First-principles data

We ran DFT-LDA on RbNa2Sc3S6 (space group Cm) (remark: doubtful) and found that its hole mass (harmonic mean over directions) is 0.536 m_e. We ran r2SCAN meta-GGA on LiTlO2 (space group P3m1) and found that its hole mass (harmonic mean over directions) is 1.023 m_e. When GaAlB2N4 (space group Cm) is calculated with GGA-PBEsol, the hole mass (harmonic mean over directions) is 0.653 m_e, the shear modulus (Hill average) is 174.8 GPa, the Young's modulus (Hill average) is 429.4 GPa, the Poisson's ratio (Hill average) is 0.228 and the Vickers hardness (empirical estimate) is 26.40 GPa. When NaAlHf2O6 (space group R3) is calculated with r²SCAN+rVV10 (remark: doubtful), the hole mass (harmonic mean over directions) is 3.241 m_e. We ran vdW-DF3-opt2 on Mg4TeS3 (space group P-43m) (remark: doubtful) and found that its hole mass (harmonic mean over directions) is 0.730 m_e. We ran r2SCAN meta-GGA on ordered Mg0.75Hg0.25O (space group Cmmm) (remark: doubtful) and found that its hole mass (harmonic mean over directions) is 1.121 m_e. We ran MVS on K2LuAlO4 (space group P2/m) and found that its hole mass (harmonic mean over directions) is 1.418 m_e. When NaAsTi2O6 (space group C2/m) is calculated with r²SCAN+D3(BJ)-ATM, the hole mass (harmonic mean over directions) is 1.489 m_e. When AgInSeTe (space group Cc) is calculated with mTASK, the hole mass (harmonic mean over directions) is 0.264 m_e. When Na2HgS2 (space group I4/mmm) is calculated with N12 (remark: doubtful), the hole mass (harmonic mean over directions) is 1.264 m_e. We ran GGA-PBEsol on Sn2HfSiO8 (space group C2/m) and found that its hole mass (harmonic mean over directions) is 1.692 m_e, its shear modulus (Hill average) is 106.7 GPa, its Young's modulus (Hill average) is 274.3 GPa, its Poisson's ratio (Hill average) is 0.285 and its longitudinal speed of sound in a polycrystal is 7.043 km/s. We ran mBJ on Zn4VPN6 (space group Cm) and found that its hole mass (harmonic mean over directions) is 1.160 m_e. When Sr2ZnI6 (space group C2/m) is calculated with r²SCAN+rVV10, the hole mass (harmonic mean over directions) is 1.309 m_e. We ran optB88-vdW on Hf2ZrSe4S2 (space group Cm) and found that its hole mass (harmonic mean over directions) is 0.694 m_e. When SrCuAgSiSSe3 (space group P1) is calculated with M11-L, the hole mass (harmonic mean over directions) is 0.753 m_e. When ZrMo2S8 (space group P-3m1) is calculated with rVV10, the hole mass (harmonic mean over directions) is 0.699 m_e. We ran AM05 on HgIn2Te2Se2 (space group P2) and found that its hole mass (harmonic mean over directions) is 0.151 m_e and its energy of mixing from HgIn2Se4 and HgIn2Te4 in the P-42m structure is 4.878 meV/atom. We ran DFT-LDA on CsKRb2Te2 (space group P-3m1) and found that its hole mass (harmonic mean over directions) is 0.453 m_e. When CsNa2Sb (space group R-3m) is calculated with r2SCAN meta-GGA, the hole mass (harmonic mean over directions) is 0.348 m_e. We ran MGGAC on Ca2TlInBr5Cl (space group P1) (remark: doubtful) and found that its hole mass (harmonic mean over directions) is 2.650 m_e. When Sr2TiPbO6 (space group Fm-3m) is calculated with r2SCAN meta-GGA (remark: doubtful), the hole mass (harmonic mean over directions) is 1.182 m_e. When Ba3SSe2 (space group Immm) is calculated with DFT-LDA, the hole mass (harmonic mean over directions) is 0.464 m_e. When Sr4Te2Br3Cl (space group Cm) is calculated with r²SCAN+rVV10 (remark: doubtful), the hole mass (harmonic mean over directions) is 0.781 m_e. When La8Se11S (space group Pm) is calculated with r2SCAN meta-GGA, the hole mass (harmonic mean over directions) is 0.528 m_e, the highest zone-centre vibration of the computed cell is 247.2 cm⁻¹ and the energy of mixing from La2S3 and La2Se3 in the Pnma structure is 1.961 meV/atom. When Pd2SiGeS8 (space group P-1) is calculated with r²SCAN+D3(BJ), the hole mass (harmonic mean over directions) is 0.916 m_e, the highest zone-centre vibration of the computed cell is 430.8 cm⁻¹ and the energy of mixing from PdSiS4 and PdGeS4 in the C2/m structure is 1.729 meV/atom. We ran r2SCAN meta-GGA on Na2CdGeS4 (space group I-42m) and found that its hole mass (harmonic mean over directions) is 1.146 m_e, its shear modulus (Hill average) is 13.13 GPa, its Young's modulus (Hill average) is 34.87 GPa, its elastic constant C11 is 46.38 GPa, its elastic constant C12 is 26.68 GPa and its elastic constant C13 is 14.27 GPa. We ran r2SCAN meta-GGA on CdMg2S2Se (space group Imm2) (remark: doubtful) and found that its hole mass (harmonic mean over directions) is 0.867 m_e. When MgCdHgS3 (space group Cm) is calculated with DFT-LDA, the hole mass (harmonic mean over directions) is 0.316 m_e. We ran GGA-PBEsol on MgBeO2 (space group Cm) and found that its hole mass (harmonic mean over directions) is 1.134 m_e, its shear modulus (Hill average) is 56.87 GPa, its Young's modulus (Hill average) is 151.4 GPa, its highest zone-centre vibration of the computed cell is 837.9 cm⁻¹, its energy of mixing from BeO and MgO in the P63mc structure is 146.6 meV/atom and its Poisson's ratio (Hill average) is 0.331. We ran rSCAN on HfPtSi (space group F-43m) and found that its hole mass (harmonic mean over directions) is 0.402 m_e. We ran PBEsol+U on BaSnV2O8 (space group P-3m1) (remark: doubtful) and found that its hole mass (harmonic mean over directions) is 2.039 m_e. When Sn3As2S6 (space group P-3) is calculated with TM, the hole mass (harmonic mean over directions) is 0.299 m_e.